Calculated properties

r²SCAN-D4/SMD//B3LYP-D4 gives the aqueous cleavage of the Si-N bond of Si(NH2)(OH)2-NHSiH3 (a cluster model of silicon nitride) by H3PO4 (3 further explicit waters, etchant at 1 mol/L, associative path) (remark: this method missed its lab check) a relative Gibbs energy of the post-reaction complex (25 °C, separated reactants as zero) of -39.7 kJ mol⁻¹.
ωB97M-V/SMD//B3LYP-D4 gives the aqueous cleavage of the Si-Si bond of SiH3-SiH3 (a cluster model of silicon) by HCl (3 further explicit waters, etchant at 1 mol/L, its parts already together, direct path with no adduct) (remark: this method missed its lab check; a structure keeps a stray imaginary mode) a relative Gibbs energy of the post-reaction complex (25 °C, separated reactants as zero) of -44.2 kJ mol⁻¹.
ωB97M-V/SMD//B3LYP-D4 gives the aqueous etch step in which the Si-O bond of the Sn-silicate cluster Si(OH)3-OSn(OH)3 is acid-hydrolyzed with H3O⁺ (3 further explicit waters, etchant at 1 mol/L, associative path) (remark: this method missed its lab check; includes the metal's uptake of water; the metal may hold too few waters; forms with a further bridge, which can be much lower, were left out) a relative Gibbs energy of the post-reaction complex (25 °C, separated reactants as zero) of -25.4 kJ mol⁻¹.
PBE0-D3(BJ)/SMD//B3LYP-D4 gives F⁻-mediated splitting of TiF3-OTi(OH)3 (TiO2 model cluster) at its Ti–O bond under aqueous conditions (3 further explicit waters, etchant at 1 mol/L, a path on which the metal first binds the new group) (remark: this method missed its lab check; includes the metal's uptake of water; the metal may hold too few waters; forms with a further bridge, which can be much lower, were left out) a relative Gibbs energy of the post-reaction complex (25 °C, separated reactants as zero) of -26.2 kJ mol⁻¹.
ωB97M-V/C-PCM//B3LYP-D4 gives the aqueous-phase reaction of OH⁻ with Ge(OH)3-GeH3 (Ge cluster model) that breaks the Ge-Ge bond (3 further explicit waters, etchant at 1 mol/L, associative path) (remark: this method missed its lab check) a relative Gibbs energy of the post-reaction complex (25 °C, separated reactants as zero) of -5.0 kJ mol⁻¹.
LC-ωPBE-D3(BJ)/SMD//B3LYP-D4 gives H2SO4-induced splitting of In(OH)2(H2O)-OIn(OH)2(H2O) (In2O3 model cluster) at its In–O bond under aqueous conditions (3 further explicit waters, etchant at 1 mol/L, its parts already together, a path on which the metal first binds the new group) (remark: this method missed its lab check; includes the metal's uptake of water; the metal may hold too few waters; forms with a further bridge, which can be much lower, were left out) a relative Gibbs energy of the post-reaction complex (25 °C, separated reactants as zero) of -104.6 kJ mol⁻¹.
LC-ωPBE-D3(BJ)/SMD//B3LYP-D4 predicts that acid attack by aqueous H3O⁺ on the silicon nitride model cluster Si(NH2)2F-NHSiH3 with hydrolysis of its Si–N bond (no further explicit waters, etchant at 1 mol/L, associative path) (remark: this method missed its lab check; with so few waters the separated reactants lie too high, so the etchant seems too reactive) has a relative Gibbs energy of the post-reaction complex (25 °C, separated reactants as zero) of -89.6 kJ mol⁻¹.
LC-ωPBE-D3(BJ)/SMD//B3LYP-D4 gives the aqueous cleavage of the Si-O bond of SiF3-OSi(OH)3 (a cluster model of SiO2) by water (helped by HF) (3 further explicit waters, etchant at 1 mol/L, associative path) (remark: this method missed its lab check) a relative Gibbs energy of the post-reaction complex (25 °C, separated reactants as zero) of 30.7 kJ mol⁻¹.
LC-ωPBE-D3(BJ)/SMD//B3LYP-D4 predicts that the aqueous cleavage of the Si-Si bond of Si(SiH3)F2-SiH3 (a cluster model of silicon) by water (helped by HF) (3 further explicit waters, etchant at 1 mol/L, associative path) (remark: this method missed its lab check) has a relative Gibbs energy of the post-reaction complex (25 °C, separated reactants as zero) of -86.1 kJ mol⁻¹.
LC-ωPBE-D3(BJ)/SMD//B3LYP-D4 gives the reaction of the OH⁻ ion with Ge(SiH3)(OH)2-H (a cluster model of SiGe) in water that breaks the Ge-H bond (3 further explicit waters, etchant at 1 mol/L, associative path) (remark: this method missed its lab check) a relative Gibbs energy of the post-reaction complex (25 °C, separated reactants as zero) of -3.0 kJ mol⁻¹.
LC-ωPBE-D3(BJ)/SMD//B3LYP-D4 gives the aqueous cleavage of the Si-O bond of Si(OH)3-OAl(OH)3⁻ (a cluster model of a silicate of Al) by H3PO4 (3 further explicit waters, etchant at 1 mol/L, associative path) (remark: this method missed its lab check; includes the metal's uptake of water; the metal may hold too few waters; forms with a further bridge, which can be much lower, were left out) a relative Gibbs energy of the post-reaction complex (25 °C, separated reactants as zero) of -6.0 kJ mol⁻¹.
ωB97M-V/SMD//B3LYP-D4 predicts that the aqueous cleavage of the Si-O bond of SiF3-OAs(OH)2 (a cluster model of arsenic-doped oxide) by water (3 further explicit waters, in pure water, associative path) (remark: this method missed its lab check) has a relative Gibbs energy of the post-reaction complex (25 °C, separated reactants as zero) of 9.9 kJ mol⁻¹.
ωB97M-V/SMD//B3LYP-D4 predicts that Si-O bond breaking by HF(aq) plus H3O⁺(aq) in SiO2 modeled as a Si(OSiH3)(OH)F-OSiH3 cluster (3 further explicit waters, etchant at 1 mol/L, its parts already together, associative path) (remark: this method missed its lab check) has a relative Gibbs energy of the post-reaction complex (25 °C, separated reactants as zero) of 23.6 kJ mol⁻¹.
r²SCAN-D4/SMD//B3LYP-D4 predicts that the aqueous-phase hydrolysis of the Si-O linkage by water in the Si(OSiH3)2(OCH3)-OSiH3 cluster representing SiO2 (3 further explicit waters, in pure water, associative path) (remark: this method missed its lab check) has a relative Gibbs energy of the post-reaction complex (25 °C, separated reactants as zero) of 22.2 kJ mol⁻¹.
r²SCAN-D4/SMD//B3LYP-D4 predicts that the breaking of the Ge-Si bond in a cluster model of SiGe, GeH(SiH3)(OH)-SiH3, on reaction with OH⁻ in the aqueous phase (3 further explicit waters, etchant at 1 mol/L, associative path) (remark: this method missed its lab check) has a relative Gibbs energy of the post-reaction complex (25 °C, separated reactants as zero) of -5.0 kJ mol⁻¹.
ωB97M-V/SMD//B3LYP-D4 gives the aqueous cleavage of the Si-O bond of SiF3-OPO(OH)2 (a cluster model of phosphosilicate glass) by HF with H3O⁺ (3 further explicit waters, etchant at 1 mol/L, its parts already together, associative path) (remark: this method missed its lab check) a relative Gibbs energy of the post-reaction complex (25 °C, separated reactants as zero) of -17.3 kJ mol⁻¹.
LC-ωPBE-D3(BJ)/SMD//B3LYP-D4 gives HO2⁻-induced Sn–O scission in Sn(OH)3-OSn(OH)3 (a cluster mimicking SnO2) in aqueous medium via a pathway that preserves the reagent's O–O bond (3 further explicit waters, etchant at 1 mol/L, a path on which the metal first binds the new group) (remark: this method missed its lab check; includes the metal's uptake of water; the metal may hold too few waters; forms with a further bridge, which can be much lower, were left out) a relative Gibbs energy of the post-reaction complex (25 °C, separated reactants as zero) of -88.9 kJ mol⁻¹.
LC-ωPBE-D3(BJ)/SMD//B3LYP-D4 gives the aqueous cleavage of the Si-Si bond of SiH3-SiH3 (a cluster model of silicon) by F⁻ (3 further explicit waters, etchant at 1 mol/L, associative path) (remark: this method missed its lab check) a relative Gibbs energy of the post-reaction complex (25 °C, separated reactants as zero) of -26.0 kJ mol⁻¹.
r²SCAN-D4/SMD//B3LYP-D4 gives the aqueous cleavage of the Si-O bond of Si(OH)2-O in the ring Si(OH)2O(Si(OH)2O)3 (a cluster model of SiO2) by HF (3 further explicit waters, etchant at 1 mol/L, associative path) (remark: this method missed its lab check) a relative Gibbs energy of the post-reaction complex (25 °C, separated reactants as zero) of -13.8 kJ mol⁻¹.
ωB97M-V/SMD//B3LYP-D4 predicts that HF-induced splitting of In(OH)2(H2O)-PH2 (InP model cluster) at its In–P bond under aqueous conditions (no further explicit waters, etchant at 1 mol/L, a path on which the metal first binds the new group) (remark: this method missed its lab check; includes the metal's uptake of water; the metal may hold too few waters) has a relative Gibbs energy of the post-reaction complex (25 °C, separated reactants as zero) of 3.6 kJ mol⁻¹.
PBE0-D3(BJ)/SMD//B3LYP-D4 predicts that the aqueous cleavage of the Si-Si bond of Si(OH)-Si under the dimer of a nine-atom cage cut from Si(100) and capped with H (a cluster model of silicon) by F⁻ (3 further explicit waters, etchant at 1 mol/L, associative path) (remark: this method missed its lab check) has a relative Gibbs energy of the post-reaction complex (25 °C, separated reactants as zero) of -36.3 kJ mol⁻¹.
r²SCAN-D4/SMD//B3LYP-D4 predicts that HF-mediated Si–N bond breaking with H3O⁺ participation in the Si(NHSiH3)2F-NHSiH3 cluster model of SiN_x in aqueous media (3 further explicit waters, etchant at 1 mol/L, its parts already together, associative path) (remark: this method missed its lab check) has a relative Gibbs energy of the post-reaction complex (25 °C, separated reactants as zero) of -72.0 kJ mol⁻¹.
LC-ωPBE-D3(BJ)/SMD//B3LYP-D4 gives the Si(NHSiH3)F2-NHSiH3 + H3PO4 reaction in water (Si–N bond breaking, silicon nitride cluster model) (3 further explicit waters, etchant at 1 mol/L, associative path) (remark: this method missed its lab check) a relative Gibbs energy of the post-reaction complex (25 °C, separated reactants as zero) of -35.5 kJ mol⁻¹.
ωB97M-V/SMD//B3LYP-D4 predicts that the F⁻-induced scission of the Sn–O bond of Sn(OH)3-OSi(OH)3 (a model cluster for Sn silicate) in water (3 further explicit waters, etchant at 1 mol/L, a path on which the metal first binds the new group) (remark: this method missed its lab check; includes the metal's uptake of water; the metal may hold too few waters; forms with a further bridge, which can be much lower, were left out) has a relative Gibbs energy of the post-reaction complex (25 °C, separated reactants as zero) of -46.6 kJ mol⁻¹.